crystal & space group & system & functional & remark & result \\
\hline
amorphous In-Ga-Zn oxide (In:Ga:Zn = 3:1:2) & - & O atom (bonded to 2 In, 1 Ga and 1 Zn; 2.88 Å from the defect) at interstitial H (charge +1; as a hydroxyl; nearest metals Ga at 2.7 Å, In at 2.8 Å, In at 2.8 Å, In at 2.8 Å and Zn at 2.9 Å) & LAK on r²SCAN geometries & such values missed their lab check; a learned potential made the glass; includes a lasting rearrangement of the glass; the sign means little, as η is near 1 & ¹⁷O QCC (C_Q) -3.56 MHz \\
diamond-cubic Ge & Fd-3m & N on Ge's site next to P on Ge's site, in its lowest form at each charge & HSE06 & - & defect relaxation volume for q = 0 -23.8 Å3; rate of change of formation energy with (001) in-plane biaxial tensile strain at charge 0 140 meV/%; rate of change of the formation energy with uniaxial-stress tensile strain along [110], q = 0, lowest value over orientations -11 meV/%; maximum ∂E$_{form}$/∂ε over orientations, uniaxial tension along [110] with lateral relaxation, charge state 0 147 meV/% \\
In-Ga-Zn oxide (amorphous, 4:1:1 metal atomic ratio) & - & In atom (neighbours O at 2.05, 2.06, 2.13, 2.24 and 2.55 Å; nearest metal In at 3.40 Å; 2.56 Å from the defect) at interstitial H (charge 0; as H on metal; nearest metals In at 2.2 Å, In at 2.6 Å, Ga at 2.6 Å, In at 2.7 Å and In at 3.0 Å) & HSE06 on r²SCAN geometries & a learned potential made the glass; the structure isn't a minimum in HSE06; this form is never the stable one in HSE06 & atomic s spin population ρ$_s$ in the PAW sphere -0.003 electrons; n$_p$↑ − n$_p$↓ within the atomic PAW sphere -0.001 electrons; d spin density integrated over the atom's PAW sphere 0.002 electrons \\
amorphous SiO2 with 4.1 OH per nm² & - & reaction [C2H3O2]* + Hf(MeCp)2Me(OMe) → Me* + [C2H3O2]Hf(MeCp)2(OMe) (Hf(MeCp)2Me(OMe) = methoxo(methyl)bis(methylcyclopentadienyl)hafnium) at a full inhibitor layer of acetic acid (bound by AcOH + OH* → C2H3O2* + H2O; 3.4 per nm²), 1.45 nm² cell & ωB97M-V//r²SCAN+rVV10 & not checked against measurements; one patch of a glass that a learned potential made; the separated products may be too high; the slab has a lower form & energy of the separated products relative to the separated reactants -0.62 eV \\
gas-phase reaction HN(CH3)2 → CH3NH + CH3 & - & - & rev-vdW-DF2//PBE0-D3(BJ) & - & Δ$_r$H(298 K) 336.9 kJ mol⁻¹ \\
the reaction Ru(C6H6)(chd)(g) + 24 H2O(g) → Ru(s) + 12 CO2(g) + 31 H2(g) & - & chd: 1,3-cyclohexadiene & optB88-vdW//rev-vdW-DF2 & this method missed its lab check, putting depositions too far uphill & ΔE$_{rxn}$ (electronic) 8.73 eV; Gibbs reaction energy at 200 °C, all gases at 1 bar each -5.87 eV; Gibbs reaction energy at 300 °C, all gases at 1 bar each -7.77 eV; Gibbs reaction energy at 400 °C, all gases at 1 bar each -9.77 eV \\
dissociative electron capture by Si(SH)$_2$ in the gas phase giving Si(SH) + SH⁻ & - & - & PBE0-D3(BJ)//ωB97X-D3(BJ) & not checked against measurements & reaction threshold energy from thermochemistry at 0 K 1.34 eV \\
(OH + H)/Si(100)-(2×1) (one pair per dimer, all OH on one side of the row) & - & Zr atom (in C8H25N4Zr; bonded to 4 N, and to O of the surface) of reacted Zr(NMe2)4 (turned into C8H25N4Zr (with H from the slab, on O)), surface concentration Γ = 0.85 nm⁻² & HSE06 ΔSCF on r²SCAN+rVV10 geometries & not checked against measurements; other products may be lower; less sure, as electrons probably drifted into a level that the hole pulls down; less sure for a transition metal in a compound & core-level Zr 3d5/2 binding-energy shift (relative to Zr bonded to 4 N in gaseous Zr(NMe2)4) -0.10 eV \\
corundum (Al$_2$O$_3$) & - & rhodium interstitial defect (Rh$_\text{i}$), net magnetization 2 μB (q = +1), 1 μB (q = 0) & HISS & such values missed their lab check & ΔE$_{rel}$ at q = +1, initial geometry q = 0 2.40 eV; Huang–Rhys S of the final charge state +1 after a vertical transition at the geometry of charge state 0 84; ħω_eff, charge state q = +1, along the +1/0 configuration coordinate 25 meV; ΔE$_{rel}$ at q = 0, initial geometry q = +1 2.02 eV; Huang–Rhys S of the final charge state 0 after a vertical transition at the geometry of charge state +1 63; ħω_eff, charge state q = 0, along the +1/0 configuration coordinate 27 meV \\
bare Mo(110) & - & reaction CH3S* → CH3* + S* at a full inhibitor layer of methanethiol (bound by MeSH → CH3S* + ½ H2; 7.8 per nm²), 1.54 nm² cell & rev-vdW-DF2//r²SCAN+rVV10 & r2SCAN+rVV10 missed its lab check on layers' densities and losses; the products may lie far above their lowest places & reaction energy with products adsorbed -0.20 eV \\
amorphous HfO$_2$ with 6.7 OH groups/nm² & - & Cl atom (in Cl4MoO; bonded to Mo, and to Hf of the surface) of reacted MoOCl4 (split into Cl3MoO (on O) and Cl (on Hf)), surface concentration Γ = 0.84 nm⁻² & r²SCAN+rVV10 & one small patch, and a learned potential made the glass; other products may be lower & interatomic distance between bonded Cl and Mo atoms 2.91 Å; adsorbate–surface Cl–Hf bond length 2.55 Å; vertical offset Δz from the highest non-H atom of the pre-adsorption surface 0.9 Å \\
gas-phase reaction AlMe2Cl(py) → AlMe2Cl + pyridine & - & py: pyridine & ωB97M-V//PBE0-D3(BJ) & this method missed its lab check & bond dissociation enthalpy (BDE) at 298 K 124.8 kJ mol⁻¹; Gibbs free energy of reaction at 298 K and 1 bar 74 kJ mol⁻¹; Gibbs free energy of reaction at 500 K and 1 bar 39 kJ mol⁻¹; Gibbs free energy of reaction at 700 K and 1 bar 5 kJ mol⁻¹ \\
monoclinic ZrO$_2$ & P2$_1$/c & chromium-on-zirconium substitution (Cr$_\text{Zr}$), net magnetization 2 μB (q = 0), 3 μB (q = -1) & DD-r²SCAN & such values missed their lab check & ΔE$_{rel}$ at q = 0, initial geometry q = -1 1.11 eV; Huang–Rhys S of the final charge state 0 after a vertical transition at the geometry of charge state -1 21; ħω_eff, charge state q = 0, along the 0/-1 configuration coordinate 46 meV; ΔE$_{rel}$ at q = -1, initial geometry q = 0 1.34 eV; Huang–Rhys S of the final charge state -1 after a vertical transition at the geometry of charge state 0 27; ħω_eff, charge state q = -1, along the 0/-1 configuration coordinate 44 meV \\
bare monoclinic WO3(001) & - & ordered monolayer of the phosphonic acid C10H6F17O3P (R-PO(OH)2 → RPO3H* + H*, R = 1H,1H,2H,2H-perfluorodecyl, H* on a surface anion), 1.84 molecules per nm², 1 per cell & rev-vdW-DF2 & this kind of calculation missed its lab check; such changes were mostly too negative; protons moved, so the layer isn't quite the equation's product & coating-induced work function change Δφ from the vacuum level shift under flat-band conditions -0.62 eV \\
NH$_2$/NH-terminated amorphous Si$_3$N$_4$ (4.3 NH$_2$/nm², 4.3 NH/nm²) & - & reaction [C5H7O2]* + Hf(NO3)4 → NO3* + [C5H7O2]Hf(NO3)3 at a full inhibitor layer of acetylacetone (enol) (bound by Hacac + NH2* → C5H7O2* + NH3; 3.4 per nm²), supercell area 1.16 nm², p$_{gas}$ = 10 Pa & transition-state theory on HSE06-D3(BJ)//r²SCAN+rVV10 & not checked against measurements; a higher saddle may lie on the way; from a constrained structure, not a true saddle; its edge-sharing tetrahedra may be unusually reactive; one patch of a glass that a learned potential made; the slab has a lower form; with estimated vibrations & activation energy of the reaction from the adsorbed state, from the local Arrhenius slope at 250 °C 4.94 eV; log10[k(250 °C)/s⁻¹] for the adsorbed precursor state reacting -34.5; log10 of the backward rate constant (s⁻¹) at 250 °C -23.6; log10 of the reaction probability at 250 °C -41.3 \\
aqueous cleavage of the Si-O bond of Si(OH)2(O⁻)-OSiH3 (a cluster model of SiO2 in an alkali) by HF with H3O⁺ & - & microsolvated by 3 additional H2O, c(preassociated etchant) = 1 mol/L, associative path & ωB97M-V/SMD//B3LYP-D4 & this method missed its lab check & ΔG‡(25 °C, largest rise from reactants or any earlier minimum) 32.2 kJ mol⁻¹; log10 of the Eyring rate constant per bond (s⁻¹) at 25 °C and 1 M preassociated etchant 7.2 \\